Relaxed structures from a DFT study of these cases:
- an O vacancy with added 2 F near the interface of monoclinic HfO2(001) on amorphous SiO2
- an O vacancy near the interface of monoclinic HfO2(001) on amorphous SiO2

They can include metastable forms and reference structures, such as a clean host or a free molecule. Learned potentials proposed many of the starting structures, and made any amorphous part.

A periodic cell (F2Hf50O177Si39), relaxed in r2SCAN:
268
Lattice="11.4649 0 0 0.1224 11.5557 0 0 0 26.6217" pbc="T T T"
O 0.526 4.08 0.049
O 10.485 1.839 0.1
O 2.874 8.645 0.087
O 7.934 8.841 0.116
O 3.439 11.317 0.082
O 1.167 6.728 0.199
O 6.144 4.163 0.292
O 2.77 2.291 0.509
O 9.643 5.295 0.539
O 0.582 9.306 0.519
O 7.444 0.25 0.629
Hf 5.667 11.406 0.697
O 5.46 7.005 0.758
Hf 3.546 6.785 0.948
Hf 9.99 9.017 0.98
Hf 0.773 2.233 1.22
Hf 7.749 4.493 1.237
Hf 9.118 0.786 1.402
Hf 4.721 3.198 1.382
Hf 2.403 10.102 1.549
Hf 0.132 5.585 1.585
O 3.598 4.899 1.735
Hf 6.826 7.983 1.682
O 1.177 0.308 1.765
O 8.303 2.689 1.798
O 5.858 9.723 1.884
O 10.623 7.352 1.997
O 5.473 1.452 2.359
O 10.132 10.689 2.401
O 0.914 3.774 2.539
O 7.755 6.162 2.47
O 3.292 8.358 2.56
O 10.808 1.751 2.737
O 8.614 8.671 2.726
O 6.293 4.027 2.815
O 1.679 6.285 2.814
O 3.869 10.977 2.756
O 3.559 2.869 3.233
O 8.148 0.562 3.29
O 10.348 5.128 3.257
O 1.27 9.751 3.3
O 5.897 7.586 3.5
Hf 0.21 0.008 3.657
Hf 7.144 2.299 3.682
Hf 2.619 4.628 3.691
Hf 9.497 6.976 3.72
Hf 4.841 9.355 3.737
Hf 3.977 1.061 4.02
Hf 1.773 7.934 4.136
Hf 8.674 10.3 4.102
Hf 10.855 3.348 4.156
Hf 6.33 5.69 4.178
O 1.938 0.817 4.377
O 8.85 3.054 4.493
O 4.325 5.414 4.453
O 11.229 7.593 4.546
O 6.657 10.036 4.452
O 5.872 1.32 5.032
O 1.312 3.64 5.091
O 8.239 5.923 5.132
O 3.656 8.26 5.148
O 10.554 10.547 5.051
O 11.145 1.462 5.332
O 4.377 10.741 5.331
O 6.598 3.788 5.378
O 2.061 6.072 5.401
O 8.948 8.385 5.382
O 3.598 2.038 5.904
O 8.283 11.287 5.934
O 10.505 4.31 6.002
O 1.376 8.909 5.985
O 5.967 6.588 6.057
Hf 1.59 1.75 6.271
Hf 6.286 10.96 6.294
Hf 8.48 4.049 6.356
Hf 3.932 6.372 6.356
Hf 10.847 8.591 6.366
Hf 9.906 0.405 6.713
Hf 5.32 2.755 6.705
Hf 3.122 9.688 6.725
Hf 0.78 5.05 6.781
Hf 7.719 7.336 6.811
O 2.1 11.45 6.988
O 8.931 2.208 7.111
O 4.354 4.539 7.108
O 6.724 9.121 7.101
O 11.217 6.768 7.16
O 10.889 10.263 7.648
O 6.206 1.052 7.655
O 1.667 3.336 7.706
O 8.587 5.631 7.8
O 4.016 7.962 7.75
O 0.08 1.298 7.947
O 4.795 10.536 7.917
O 7.004 3.627 7.988
O 2.44 5.937 8.013
O 9.349 8.179 8.055
O 8.827 0.069 8.538
O 4.3 2.464 8.543
O 2.162 9.431 8.55
O 11.227 4.708 8.704
O 6.671 7.032 8.694
Hf 7.881 1.857 8.895
Hf 3.319 4.229 8.939
Hf 5.675 8.814 8.94
Hf 1.083 11.13 8.872
Hf 10.277 6.486 9.124
Hf 4.686 0.611 9.28
Hf 0.142 2.845 9.394
Hf 7.104 5.192 9.435
Hf 2.51 7.613 9.384
Hf 9.39 9.814 9.366
O 2.685 0.37 9.614
O 0.507 7.528 9.581
O 7.389 9.532 9.745
O 9.606 2.471 9.822
O 5.062 4.922 9.855
O 11.255 10.153 10.197
O 6.574 0.825 10.266
O 2.013 3.27 10.302
O 8.928 5.338 10.429
O 4.463 7.751 10.401
O 0.459 0.964 10.544
O 7.298 3.273 10.53
O 5.114 10.245 10.503
O 2.765 5.681 10.616
O 9.656 7.898 10.765
O 4.294 1.638 11.072
O 2.134 8.758 11.133
F 11.382 5.892 11.17
O 8.966 10.915 11.18
O 11.275 3.497 11.433
Hf 2.291 1.232 11.538
O 6.691 6.123 11.538
Hf 9.221 3.572 11.6
Hf 4.695 5.936 11.622
Hf 7.041 10.467 11.603
Hf 0.146 8.174 11.661
Hf 6.099 2.204 11.8
Hf 1.478 4.673 11.886
Hf 3.865 9.438 11.9
Hf 10.772 11.474 11.852
O 2.979 11.114 12.264
Hf 8.381 7.051 12.354
O 7.47 8.75 12.41
O 4.979 3.876 12.49
O 1.432 6.926 12.745
O 11.072 9.756 12.682
O 9.609 1.579 12.811
O 2.467 2.925 12.834
O 7.153 0.662 12.891
O 7.614 3.057 13.043
O 4.042 7.662 13.021
O 9.38 4.897 13.101
O 5.411 10.515 13.089
O 0.697 0.635 13.169
O 3.195 5.354 13.26
O 10.426 7.138 13.297
Si 3.925 3.144 13.526
O 4.717 1.619 13.599
Si 8.224 1.673 13.649
F 0.378 4.846 13.732
Si 2.746 6.878 13.655
Si 10.42 5.689 14.021
Si 4.988 0.075 14.231
O 1.631 9.815 14.302
O 8.101 6.835 14.385
Si 0.834 11.266 14.484
O 10.778 10.977 15.029
O 3.829 3.518 15.058
O 3.878 11.075 15.076
O 2.393 7.406 15.154
O 8.176 1.665 15.274
O 6.094 0.258 15.387
O 8.967 9.064 15.534
O 10.438 5.346 15.594
Si 1.643 8.791 15.574
O 1.475 0.407 15.758
Si 8.221 7.627 15.77
O 11.55 8.614 15.965
Si 10.356 9.732 15.99
Si 6.857 1.391 16.229
Si 2.884 11.144 16.332
O 5.974 2.756 16.41
O 6.762 7.836 16.407
Si 4.58 3.599 16.471
O 4.759 5.181 16.74
O 2.449 9.616 16.73
O 9.026 6.875 16.998
Si 10.254 5.844 17.136
O 3.528 3.006 17.535
O 10.219 10.299 17.483
O 3.423 0.354 17.578
O 0.158 6.557 17.609
O 7.176 0.795 17.697
O 4.573 7.718 17.667
Si 6.089 8.316 17.781
Si 4.211 6.152 17.922
O 6.333 9.902 17.853
O 2.634 5.983 18.143
O 10.012 4.679 18.271
Si 3.086 1.721 18.391
O 1.51 1.738 18.715
Si 7.029 11.088 18.707
Si 1.221 6.358 18.806
Si 10.068 10.581 19.052
O 5.016 5.645 19.23
O 6.671 7.695 19.179
O 10.761 0.367 19.417
O 8.472 10.705 19.36
O 3.99 1.753 19.712
Si 10.723 4.375 19.735
O 1.354 7.713 19.652
O 0.674 5.164 19.751
Si 0.389 1.466 19.857
O 10.757 9.379 19.902
O 5.939 11.377 19.864
O 11.008 2.822 20.023
Si 6.163 6.428 20.049
O 7.412 5.463 20.334
Si 0.733 8.923 20.498
O 1.824 10.133 20.458
Si 4.83 0.79 20.693
O 9.818 4.873 20.982
O 1.182 1.001 21.213
O 5.863 1.705 21.52
O 5.467 6.816 21.472
Si 8.339 5.022 21.585
Si 2.202 11.241 21.596
O 3.807 11.553 21.563
O 5.226 4.188 21.973
O 0.543 8.488 22.051
O 7.755 3.599 22.166
Si 6.253 3 22.38
Si 5.031 5.693 22.557
O 8.295 6.197 22.722
O 1.719 10.608 23.031
O 3.537 5.822 23.094
Si 0.742 9.334 23.415
O 6.055 2.483 23.91
O 5.992 5.818 23.855
Si 7.377 6.6 24.017
O 10.77 9.814 23.954
O 10.111 0.7 24.329
O 7.09 8.161 24.273
O 11.235 2.98 24.409
O 1.694 4.696 24.358
O 8.269 10.403 24.5
O 3.523 1.43 24.583
Si 3.208 5.181 24.557
O 1.328 8.399 24.595
O 10.686 5.49 24.757
Si 9.796 10.763 24.805
Si 4.798 2.432 24.904
O 4.123 3.89 24.934
Si 0.321 4.357 25.063
Si 11.082 1.608 25.201
O 8.123 6.02 25.341
Si 7.259 9.414 25.306
O 1.117 1.058 25.659
O 3.45 6.236 25.699
O 5.929 10.203 25.724
Si 9.676 6.21 25.788
Si 2.749 1.087 25.971
O 10.13 7.722 26.002
Si 1.374 8.214 26.195
O 5.207 1.829 26.372
O 9.967 10.765 26.423

A periodic cell (F2Hf50O177Si39, charge +1, net moment 1 μB), relaxed in r2SCAN:
268
Lattice="11.4649 0 0 0.1224 11.5557 0 0 0 26.6217" pbc="T T T"
O 0.528 4.075 0.034
O 10.471 1.84 0.086
O 2.873 8.638 0.077
O 7.926 8.847 0.111
O 3.427 11.307 0.081
O 1.18 6.717 0.204
O 6.101 4.152 0.28
O 2.756 2.281 0.495
O 0.576 9.294 0.504
O 7.435 0.253 0.609
O 9.641 5.276 0.551
O 5.468 6.997 0.731
Hf 5.662 11.402 0.656
Hf 3.554 6.774 0.9
Hf 9.979 9.014 0.961
Hf 0.758 2.228 1.203
Hf 7.715 4.497 1.208
Hf 9.105 0.792 1.384
Hf 4.685 3.185 1.36
Hf 2.387 10.091 1.538
Hf 0.119 5.576 1.572
O 3.574 4.903 1.731
Hf 6.81 7.994 1.667
O 1.163 0.305 1.764
O 8.276 2.695 1.786
O 5.823 9.726 1.871
O 10.612 7.35 1.99
O 5.447 1.449 2.349
O 10.108 10.692 2.391
O 0.89 3.766 2.529
O 7.733 6.162 2.454
O 3.267 8.345 2.555
O 10.787 1.747 2.728
O 8.596 8.673 2.713
O 6.268 4.031 2.802
O 1.637 6.271 2.836
O 3.829 10.965 2.773
O 3.518 2.856 3.216
O 10.324 5.124 3.249
O 8.12 0.565 3.274
O 1.234 9.739 3.281
O 5.87 7.582 3.485
Hf 0.187 0 3.64
Hf 7.113 2.297 3.659
Hf 2.596 4.622 3.677
Hf 9.476 6.971 3.694
Hf 4.812 9.349 3.728
Hf 3.947 1.057 4.008
Hf 10.83 3.348 4.136
Hf 1.749 7.93 4.118
Hf 8.644 10.305 4.08
Hf 6.303 5.689 4.153
O 1.908 0.801 4.392
O 6.628 10.039 4.445
O 8.822 3.048 4.489
O 4.3 5.402 4.459
O 11.201 7.589 4.545
O 5.84 1.317 5.025
O 10.522 10.546 5.044
O 1.283 3.637 5.087
O 8.203 5.926 5.116
O 3.627 8.253 5.153
O 11.117 1.464 5.333
O 4.345 10.73 5.34
O 6.567 3.786 5.373
O 2.039 6.072 5.413
O 8.914 8.389 5.358
O 3.565 2.045 5.894
O 8.254 11.299 5.924
O 10.474 4.338 5.978
O 5.937 6.597 6.044
O 1.344 8.942 5.955
Hf 1.563 1.745 6.265
Hf 8.45 4.05 6.329
Hf 3.912 6.356 6.347
Hf 10.814 8.622 6.326
Hf 6.255 10.973 6.278
Hf 9.87 0.423 6.7
Hf 5.284 2.754 6.696
Hf 3.089 9.674 6.716
Hf 0.753 5.047 6.756
Hf 7.683 7.35 6.772
O 2.09 11.445 7.016
O 8.907 2.226 7.117
O 4.325 4.535 7.121
O 6.704 9.136 7.098
O 11.216 6.8 7.158
O 10.856 10.283 7.644
O 6.173 1.057 7.657
O 1.628 3.349 7.704
O 8.566 5.651 7.779
O 4.003 7.963 7.763
O 4.757 10.529 7.931
O 0.057 1.306 7.955
O 6.97 3.64 7.99
O 2.421 5.936 8.037
O 9.323 8.202 8.014
O 8.796 0.094 8.537
O 4.246 2.448 8.534
O 2.045 9.345 8.538
O 11.155 4.71 8.653
O 6.644 7.034 8.675
Hf 7.849 1.878 8.898
Hf 5.679 8.831 8.934
Hf 1.057 11.14 8.866
Hf 3.266 4.206 8.955
Hf 10.175 6.461 9.022
Hf 4.666 0.61 9.283
Hf 9.375 9.842 9.335
Hf 0.1 2.87 9.393
Hf 7.019 5.196 9.43
Hf 2.618 7.574 9.393
O 0.507 7.542 9.539
O 2.661 0.321 9.634
O 9.561 2.503 9.837
O 7.39 9.518 9.753
O 5.005 4.911 9.866
O 11.244 10.142 10.201
O 6.55 0.834 10.271
O 1.946 3.284 10.316
O 8.868 5.416 10.415
O 4.467 7.752 10.399
O 0.423 0.988 10.544
O 5.119 10.235 10.517
O 7.261 3.296 10.551
O 2.734 5.699 10.658
O 9.652 7.928 10.661
F 11.445 5.992 10.943
O 4.261 1.66 11.059
O 2.132 8.75 11.117
O 8.958 10.915 11.174
O 11.198 3.591 11.424
Hf 2.267 1.235 11.541
O 6.639 6.122 11.509
Hf 9.16 3.589 11.633
Hf 7.049 10.422 11.628
Hf 4.652 5.899 11.664
Hf 0.127 8.248 11.682
Hf 6.07 2.187 11.811
Hf 3.857 9.439 11.911
Hf 10.748 11.516 11.851
Hf 1.393 4.718 11.978
Hf 8.456 7.02 12.112
O 2.978 11.117 12.267
O 7.507 8.693 12.42
O 4.942 3.874 12.521
O 1.395 6.953 12.741
O 11.065 9.806 12.697
O 9.59 1.614 12.8
O 2.432 2.931 12.834
O 7.153 0.641 12.887
O 9.195 5.04 13.024
O 4.01 7.639 13.01
O 7.579 3.041 13.068
O 10.367 7.196 13.124
O 5.421 10.487 13.093
O 0.697 0.649 13.156
O 3.125 5.348 13.309
Si 3.888 3.115 13.544
O 4.701 1.593 13.579
F 0.132 4.971 13.627
Si 8.207 1.659 13.658
Si 2.701 6.886 13.671
Si 10.053 5.894 14.138
Si 4.993 0.054 14.233
O 1.619 9.82 14.308
Si 0.851 11.289 14.483
O 8.566 6.727 14.623
O 10.793 11.018 15.028
O 3.787 3.442 15.082
O 3.884 11.041 15.064
O 2.375 7.425 15.164
O 8.185 1.64 15.277
O 6.099 0.247 15.38
O 10.464 5.349 15.636
Si 1.641 8.812 15.598
O 1.51 0.428 15.742
O 8.992 9.136 15.68
Si 8.433 7.634 15.966
O 11.55 8.652 16.007
Si 10.401 9.82 16.058
Si 6.863 1.374 16.236
Si 2.907 11.154 16.332
O 5.978 2.736 16.394
Si 4.58 3.572 16.475
O 6.912 7.705 16.46
O 4.763 5.163 16.675
O 2.459 9.635 16.742
Si 10.418 5.827 17.197
O 9.268 6.97 17.2
O 10.349 10.457 17.521
O 3.477 0.367 17.554
O 3.565 3.01 17.588
O 0.387 6.464 17.573
O 7.191 0.78 17.698
O 4.683 7.684 17.654
Si 6.196 8.274 17.795
O 6.446 9.86 17.809
Si 4.337 6.114 17.92
O 2.797 5.949 18.297
Si 3.138 1.703 18.422
O 10.146 4.695 18.355
Si 7.083 11.058 18.7
O 1.566 1.685 18.761
Si 1.356 6.357 18.86
O 5.248 5.567 19.136
Si 10.136 10.635 19.103
O 6.761 7.705 19.218
O 8.529 10.711 19.36
O 10.791 0.41 19.564
O 1.434 7.763 19.624
O 4.057 1.706 19.73
Si 10.836 4.406 19.832
O 5.975 11.307 19.849
Si 0.473 1.477 19.945
O 0.764 5.233 19.858
O 10.821 9.395 19.892
Si 6.282 6.399 20.047
O 11.15 2.861 20.114
O 7.543 5.473 20.381
Si 0.798 8.947 20.493
O 1.883 10.162 20.479
Si 4.905 0.742 20.703
O 9.914 4.863 21.082
O 1.287 1.018 21.289
O 5.49 6.755 21.427
O 5.969 1.656 21.498
Si 2.284 11.236 21.641
O 3.894 11.526 21.604
Si 8.422 5.005 21.651
O 5.267 4.135 21.937
O 0.589 8.492 22.039
O 7.804 3.585 22.206
Si 6.304 2.963 22.369
Si 5.053 5.638 22.516
O 8.343 6.172 22.796
O 3.554 5.771 23.044
O 1.785 10.584 23.063
Si 0.778 9.324 23.411
O 5.996 5.774 23.829
O 6.046 2.451 23.895
O 10.809 9.819 23.95
Si 7.367 6.564 24.045
O 10.096 0.696 24.317
O 1.674 4.729 24.336
O 7.071 8.125 24.289
O 11.249 2.969 24.393
Si 3.206 5.167 24.516
O 8.286 10.363 24.474
O 3.507 1.402 24.569
O 1.329 8.363 24.588
O 10.652 5.465 24.758
Si 9.806 10.75 24.786
Si 4.782 2.41 24.877
O 4.095 3.862 24.908
Si 0.314 4.353 25.047
Si 11.073 1.601 25.186
Si 7.261 9.398 25.288
O 8.084 5.992 25.398
O 1.1 1.042 25.66
O 3.465 6.223 25.658
O 5.934 10.2 25.697
Si 9.654 6.187 25.797
Si 2.735 1.071 25.958
O 10.111 7.7 26.002
Si 1.373 8.2 26.186
O 5.188 1.814 26.354
O 9.963 10.759 26.409

A periodic cell (F2Hf50O177Si39, charge +1, net moment 1 μB), relaxed in r2SCAN:
268
Lattice="11.4649 0 0 0.1224 11.5557 0 0 0 26.6217" pbc="T T T"
O 10.492 1.833 0.111
O 0.541 4.071 0.059
O 2.886 8.634 0.108
O 7.941 8.833 0.127
O 3.445 11.305 0.101
O 1.18 6.721 0.212
O 6.14 4.149 0.302
O 2.782 2.277 0.527
O 0.593 9.296 0.536
O 7.453 0.237 0.646
O 9.653 5.282 0.555
Hf 5.677 11.393 0.691
O 5.468 6.983 0.782
Hf 3.552 6.769 0.952
Hf 9.997 9.006 0.984
Hf 0.782 2.222 1.224
Hf 7.751 4.484 1.236
Hf 9.13 0.776 1.408
Hf 4.721 3.183 1.386
Hf 0.139 5.575 1.589
Hf 2.41 10.09 1.564
O 3.594 4.883 1.749
Hf 6.831 7.979 1.686
O 1.183 0.296 1.786
O 8.303 2.679 1.807
O 5.851 9.711 1.894
O 10.629 7.341 2.01
O 5.478 1.442 2.375
O 10.141 10.679 2.421
O 0.918 3.763 2.55
O 7.762 6.152 2.479
O 3.296 8.345 2.582
O 10.814 1.742 2.747
O 8.619 8.663 2.735
O 6.297 4.02 2.822
O 1.679 6.278 2.831
O 3.867 10.963 2.785
O 8.157 0.552 3.305
O 3.561 2.853 3.254
O 10.359 5.12 3.277
O 1.278 9.739 3.329
O 5.91 7.577 3.518
Hf 7.144 2.284 3.678
Hf 2.62 4.613 3.692
Hf 9.502 6.965 3.719
Hf 4.842 9.338 3.748
Hf 0.334 11.548 3.664
Hf 3.981 1.047 4.03
Hf 1.777 7.919 4.148
Hf 8.678 10.288 4.106
Hf 10.857 3.333 4.157
Hf 6.336 5.678 4.173
O 1.941 0.799 4.402
O 8.85 3.046 4.5
O 4.328 5.404 4.459
O 6.658 10.033 4.461
O 11.231 7.599 4.557
O 5.875 1.302 5.047
O 1.313 3.617 5.107
O 8.239 5.907 5.141
O 10.56 10.524 5.075
O 3.658 8.242 5.172
O 11.145 1.443 5.342
O 6.595 3.77 5.385
O 2.058 6.05 5.409
O 8.942 8.37 5.388
O 4.374 10.714 5.362
O 3.602 2.011 5.934
O 10.506 4.285 6.021
O 1.387 8.873 6.042
O 8.287 11.266 5.952
O 5.97 6.566 6.071
Hf 1.593 1.725 6.276
Hf 3.939 6.354 6.345
Hf 6.29 10.947 6.299
Hf 8.479 4.037 6.351
Hf 10.845 8.585 6.366
Hf 9.909 0.393 6.715
Hf 5.331 2.733 6.705
Hf 0.778 5.029 6.775
Hf 7.718 7.325 6.803
Hf 3.133 9.668 6.753
O 2.091 11.414 7.017
O 8.932 2.196 7.118
O 4.352 4.516 7.115
O 6.708 9.098 7.108
O 11.199 6.743 7.15
O 6.212 1.037 7.67
O 1.665 3.32 7.723
O 10.898 10.253 7.682
O 8.585 5.626 7.809
O 4.012 7.931 7.772
O 4.798 10.521 7.946
O 0.082 1.284 7.956
O 7.007 3.621 7.997
O 2.435 5.912 8.006
O 9.346 8.182 8.05
O 8.837 0.069 8.548
O 4.322 2.45 8.569
O 11.244 4.711 8.739
O 6.674 7.024 8.716
O 2.203 9.416 8.657
Hf 7.886 1.853 8.895
Hf 3.33 4.198 8.926
Hf 5.682 8.798 8.946
Hf 1.083 11.114 8.887
Hf 10.265 6.489 9.093
Hf 4.694 0.598 9.29
Hf 0.136 2.828 9.381
Hf 7.112 5.184 9.44
Hf 2.5 7.53 9.357
Hf 9.394 9.818 9.36
O 2.688 0.374 9.616
O 0.49 7.518 9.57
O 7.396 9.55 9.734
O 9.607 2.467 9.835
O 5.063 4.915 9.866
O 11.271 10.107 10.249
O 6.578 0.833 10.281
O 2.033 3.197 10.309
O 8.954 5.339 10.441
O 4.434 7.743 10.436
O 0.455 0.945 10.549
O 7.3 3.278 10.54
O 5.141 10.23 10.526
O 2.754 5.643 10.601
O 9.622 7.888 10.756
O 4.301 1.592 11.117
O 2.121 8.689 11.18
O 8.975 10.939 11.167
F 0.124 5.96 11.336
O 11.276 3.497 11.428
Hf 2.296 1.181 11.544
Hf 9.22 3.586 11.607
Hf 4.685 5.925 11.627
O 6.685 6.102 11.556
Hf 7.067 10.489 11.596
Hf 11.506 8.267 11.651
Hf 6.104 2.218 11.806
Hf 1.521 4.539 11.851
Hf 3.966 9.421 11.947
Hf 10.758 11.518 11.885
O 2.941 11.018 12.212
Hf 8.357 7.051 12.369
O 7.449 8.753 12.389
O 4.925 3.874 12.523
O 10.996 9.811 12.736
O 9.606 1.603 12.837
O 7.156 0.685 12.899
O 2.476 2.875 12.868
O 1.537 7.522 12.859
O 7.61 3.084 13.05
O 9.447 4.9 13.105
O 4.18 7.67 13.096
O 5.419 10.515 13.105
O 0.718 0.651 13.181
O 3.044 5.483 13.188
O 10.439 7.178 13.287
O 4.727 1.588 13.649
Si 3.933 3.07 13.566
Si 8.217 1.703 13.672
F 0.491 5.031 13.704
Si 2.813 7.006 13.711
Si 10.465 5.729 14.014
Si 5.019 0.048 14.284
O 8.115 6.851 14.382
O 1.633 9.878 14.361
Si 0.85 11.325 14.533
O 3.82 3.578 15.051
O 3.906 11.04 15.11
O 10.803 11.038 15.094
O 2.438 7.455 15.226
O 8.171 1.698 15.291
O 6.14 0.234 15.411
O 8.983 9.089 15.503
O 10.48 5.366 15.578
Si 1.642 8.838 15.619
O 1.533 0.49 15.765
Si 8.246 7.652 15.771
O 11.547 8.634 15.973
Si 10.357 9.759 16.008
Si 6.861 1.402 16.257
O 5.945 2.749 16.393
O 6.79 7.853 16.414
Si 2.903 11.178 16.364
Si 4.572 3.627 16.478
O 4.774 5.204 16.741
O 2.422 9.672 16.786
O 9.068 6.897 16.978
Si 10.29 5.86 17.128
O 3.519 3.037 17.538
O 10.183 10.284 17.508
O 3.473 0.393 17.587
O 0.194 6.569 17.599
O 7.18 0.823 17.726
O 4.602 7.74 17.672
Si 6.12 8.331 17.795
Si 4.235 6.175 17.932
O 6.37 9.916 17.861
O 2.66 6.008 18.157
O 10.034 4.699 18.261
Si 3.105 1.75 18.41
O 1.53 1.733 18.726
Si 7.036 11.107 18.734
Si 1.241 6.373 18.812
Si 10.067 10.59 19.078
O 5.044 5.658 19.231
O 6.698 7.705 19.189
O 10.776 0.373 19.409
O 8.475 10.737 19.399
O 4.013 1.792 19.727
Si 10.739 4.386 19.729
O 0.691 5.174 19.747
O 1.356 7.728 19.659
Si 0.398 1.472 19.862
O 10.757 9.39 19.927
O 5.925 11.383 19.869
O 11.018 2.831 20.007
Si 6.187 6.437 20.06
O 7.432 5.468 20.346
Si 0.738 8.933 20.513
O 1.827 10.145 20.472
Si 4.833 0.806 20.707
O 9.835 4.876 20.98
O 1.176 1.012 21.227
O 5.882 1.699 21.536
O 5.484 6.816 21.482
O 3.68 0.022 21.571
Si 8.36 5.018 21.593
Si 2.201 11.254 21.609
O 5.244 4.185 21.977
O 0.556 8.49 22.065
O 7.775 3.596 22.174
Si 6.273 2.999 22.389
Si 5.047 5.688 22.561
O 8.317 6.185 22.741
O 1.722 10.618 23.047
O 3.553 5.813 23.101
Si 0.756 9.336 23.428
O 6.067 2.483 23.921
O 6.004 5.807 23.863
Si 7.391 6.585 24.027
O 10.783 9.803 23.979
O 10.121 0.692 24.342
O 7.108 8.148 24.284
O 11.253 2.971 24.418
O 1.702 4.699 24.366
O 8.279 10.398 24.514
O 3.534 1.415 24.596
Si 3.221 5.173 24.561
O 1.346 8.401 24.609
O 10.692 5.478 24.771
Si 9.806 10.757 24.818
Si 4.808 2.422 24.91
O 4.124 3.876 24.95
Si 0.334 4.35 25.07
Si 11.092 1.602 25.211
Si 7.272 9.402 25.31
O 8.127 6.005 25.362
O 1.125 1.053 25.684
O 3.465 6.225 25.708
O 5.939 10.188 25.73
Si 9.682 6.196 25.801
Si 2.76 1.075 25.983
O 10.138 7.707 26.02
Si 1.386 8.207 26.205
O 5.215 1.813 26.381
O 9.975 10.76 26.44
